{"compound": "TaLuRa2O6", "space_group": "R-3m", "method": "PBE0", "calculated bandgap energy [eV]": 5.1}
{"compound": "Bi8Ir3Rh4NiHf7Lu", "space_group": "R3m", "system": "(0001) slab, non-spin-polarized", "method": "r²SCAN+rVV10", "remark": "may be polar", "surface energy per unit area [J/m^2]": 1.8}
{"compound": "Pb3Lu", "space_group": "Pm-3m", "system": "(111) slab", "method": "DFT (r2SCAN)", "surface energy per unit area [J/m^2]": 0.4}
{"compound": "Sn6InZnCo12MnZr7", "space_group": "R3m", "method": "DFT (r2SCAN)", "total magnetic moment per atom [μ_B/atom]": 0.1}